gaseous NiBr, name: nickel monobromide by ωB97X-D3(BJ) -> Ni–Br distance 2.214 Å